Computed values

Within DFT-r2SCAN, an In atom (with a share of the trapped electrons; neighbours O at 2.14, 2.17, 2.20 and 2.34 Å; nearest metal Ga at 2.73 Å; 1.45 Å from the defect) at an O vacancy (charge 0; the missing O was bonded to 2 In, 1 Ga and 1 Zn; nearest metals In at 1.4 Å, Ga at 1.7 Å, Zn at 2.5 Å, In at 2.5 Å and In at 3.7 Å) in amorphous mixed oxide of indium, gallium and zinc in the atomic proportions 3:1:1 (remark: such values missed their lab check, which had only other elements; a learned potential made the glass) is found to have a ¹¹⁵In quadrupole coupling C_Q (eQV_zz/h) of -155 MHz and a ηQ of 0.38. A Ga atom (bonded to 4 O; 2.71 Å from the defect) at an O vacancy holding two H (charge +2; as one H on metal and a hydroxyl; the missing O was bonded to 1 In, 1 Ga and 1 Zn; nearest metals Zn at 1.9 Å, In at 2.1 Å, Ga at 2.7 Å, Zn at 3.4 Å and Zn at 3.4 Å) in InGaZnO4 (amorphous, low density, 5.53 g/cm³) was studied in DFT-r2SCAN (remark: not checked against measurements; a learned potential made the glass; without the cell's charged background, about 0.2 eV higher per unit of positive charge; with the core hole its sign may differ), where its Ga 1s BE shift (initial state only) vs. mean Ga BE of the defect-free film equals 0.49 eV and its initial-state gallium 1s core-electron binding energy minus that of the same atom without the defect equals 0.45 eV. Within DFT-r2SCAN, an O atom (bonded to 1 Ga and 3 Zn; 3.27 Å from the defect) at an O vacancy holding one H (charge +1; as H on metal; the missing O was bonded to 4 Zn; nearest metals Zn at 1.8 Å, Zn at 2.0 Å, Zn at 2.5 Å, Zn at 3.0 Å and Ga at 3.0 Å) in amorphous Ga-Zn oxide (Ga:Zn = 1:2) (remark: such values missed their lab check; a learned potential made the glass) is found to have a nuclear quadrupole coupling constant C_Q of ¹⁷O of 2.98 MHz and a ηQ of 0.79. Within LAK ΔSCF on r2SCAN geometries, an In atom (with a share of the trapped electrons; neighbours O at 2.10, 2.13 and 2.27 Å; nearest metal In at 2.98 Å; 2.0 Å from the defect) at an O vacancy holding one H (charge -1; as H on metal; the missing O was bonded to 4 In; nearest metals In at 1.9 Å, In at 2.0 Å, In at 2.3 Å, In at 2.3 Å and Ga at 3.5 Å) in amorphous mixed oxide of indium, gallium and zinc in the atomic proportions 3:1:2 (remark: not checked against measurements; a learned potential made the glass; metals trap two of the electrons, and in HSE06 such forms are almost never as stable as charge +1; without the cell's charged background, about 0.2 eV higher per unit of positive charge) is found to have a ΔBE(In 3d) relative to the In mean in the defect-free film of -0.17 eV. Within r2SCAN+rVV10, one potassium atom on free-standing monolayer 1H-WSe2 with a vacancy of one tungsten and three of its selenium neighbours (cut from the upper face) (adsorption minimum, atom coming from beneath the sheet) (remark: this method missed its lab check) is found to have a height relative to the layer mid-plane (negative below) of -3.28 angstrom. Within PBE0-D3(BJ)//ωB97X-D3(BJ), the gas-phase dissociative ionization e⁻ + CuCl(NMe3) → Cu(NMe3) + Cl⁺ + 2 e⁻ (remark: not checked against measurements) is found to have a thermodynamic threshold (T = 0 K) of 17.89 eV. Within r2SCAN+rVV10, Al,Ta co-doped antipolar orthorhombic Pbca HfO2 with 12.5% Al and 12.5% Ta on the cation sites (zero pressure, one Hf24Al4Ta4O64 SQS) is found to have a volume per cation site of 31.81 Å^3. the vapor-phase conversion of RuOF4 and CO to RuF4 and CO2 via oxygen transfer was studied in PBE0-D3(BJ)//ωB97X-D3(BJ) (remark: the same calculation in ωB97M-V missed its lab check on transition metals' reaction enthalpies), where its ΔrH(298 K) equals -251.1 kJ mol⁻¹. Within DFT-PBEsol, the bcc Mo(110)/N-terminated rocksalt TaN(111)/bcc Mo(110) heterostructure with a TaN thickness of 7 atomic planes (written from the bottom layer up, lattice-matched with 6:5:6 surface cells, strains up to 0.9%, close-packed rows misoriented by 19° at the lower interface and 19° at the upper) (remark: the same calculation in r2SCAN missed its lab check; an idealized interface) is found to have an adhesion energy per unit area at the upper Mo/TaN interface of 3.15 J/m^2. An O atom (bonded to 1 In, 1 Ga and 1 Zn; 3.83 Å from the defect) at an O vacancy (charge +2; the missing O was bonded to 2 In and 1 Zn; nearest metals In at 2.3 Å, In at 2.6 Å, Zn at 2.8 Å, Ga at 2.9 Å and Ga at 3.4 Å) in amorphous mixed oxide of indium, gallium and zinc in the atomic proportions 3:2:1 was studied in DFT-r2SCAN (remark: not checked against measurements; a learned potential made the glass; without the cell's charged background, about 0.2 eV higher per unit of positive charge; with the core hole its sign may differ), where its O 1s BE shift (initial state only) vs. mean O BE of the defect-free film equals -0.10 eV and its initial-state oxygen 1s core-electron binding energy minus that of the same atom without the defect equals 0.30 eV. the conversion of acac* and O* into CH3C(O)CHC(CH2)O* and OH* over Ru(0001) (acac: acetylacetonate) was studied in harmonic transition-state theory on r2SCAN+rVV10//rev-vdW-DF2 (remark: the same calculation in rev-vdW-DF2 missed its lab check on barriers), where its log₁₀(k1/s⁻¹), forward step, per site with θ = 1 for each adsorbed reactant, T = 200 °C equals 1.2, its log₁₀(k1/s⁻¹), forward step, per site with θ = 1 for each adsorbed reactant, T = 300 °C equals 3.3, its log₁₀(k1/s⁻¹), forward step, per site with θ = 1 for each adsorbed reactant, T = 400 °C equals 4.8 and its log10 of the reverse rate coefficient in s⁻¹ per surface site at 300 °C, for unit coverages of the reacting species equals 3.4. An O atom (bonded to 2 In, 1 Ga and 1 Zn; 2.59 Å from the defect) at an O vacancy (charge 0; the missing O was bonded to 1 In, 1 Ga and 2 Zn; nearest metals Ga at 1.7 Å, In at 1.8 Å, Zn at 1.9 Å, Zn at 2.8 Å and Zn at 2.9 Å) in amorphous mixed oxide of indium, gallium and zinc in the atomic proportions 5:1:6 was studied in HSE06 on r2SCAN geometries (remark: such values missed their lab check; a learned potential made the glass), where its nuclear quadrupole coupling constant C_Q of ¹⁷O equals -1.98 MHz. One H2 molecule in hydrogen-free a-SiOC containing 9 at.% carbon (Si42C10O64 cell) (single-cell bottleneck in a ring containing 10 silicon, 1 carbon and 9 oxygen atoms, center-to-nearest-atom distance 2.33 Å in the pristine glass, closest approach 2.20 Å between H and O) was studied in PBE0-D3(BJ) on r2SCAN+rVV10 geometries (remark: not checked against measurements; the glass is a bond-switching model), where its energy barrier for permeation from the gas phase to the highest saddle point on the most favourable path through the glass equals 0.09 eV and its diffusion barrier (highest point on the lowest-barrier path through the glass, relative to the lowest-energy site) equals 0.24 eV. An O atom (bonded to 4 In at 2.12 to 2.40 Å) in non-crystalline In-Ga oxide of metal composition In:Ga = 3:1 (pristine, quenched model 4) was studied in DFT-r2SCAN (remark: such values missed their lab check; a learned potential made the glass), where its nuclear quadrupole coupling constant C_Q of ¹⁷O equals -2.92 MHz and its ηQ equals 0.41. Within r2SCAN+rVV10, the reaction O-H* + TiBr4 → O-TiBr3* + HBr on amorphous SiO2 with 4.1 OH per nm² (1.45 nm² cell) (remark: this method missed its lab check on barriers; a higher saddle may lie on the way; a lower path may exist; one patch of a glass that a learned potential made; the slab has a lower form) is found to have a saddle-point energy relative to the isolated reactants of -0.23 eV. The reaction Hf(NEtMe)4 → C12H31HfN4* + H* (by C-H scission; Hf(NEtMe)4 = tetrakis(ethylmethylamido)hafnium) at a full inhibitor layer of ethanol (bound by EtOH → C2H5O* + ½ H2; 6.7 per nm²), less one molecule per cell, on bare W(110) (1.48 nm² cell) was studied in rev-vdW-DF2//r2SCAN+rVV10 (remark: not checked against measurements; the reference layer relaxed to a lower form), where its saddle-point energy relative to the isolated reactants equals 1.24 eV, its barrier height measured from the adsorbed state equals 1.96 eV, its ΔE‡ shift of the TS level by the inhibitor (inhibited − uninhibited, best site on each) equals 4.07 eV and its energy of the adsorbed products relative to the separated reactants equals 0.39 eV.